r²SCAN gives tetragonal CuZn<sub>2</sub>AlTe<sub>4</sub> in #121 a r2SCAN-calculated ε<sub>inf</sub> of 8.22.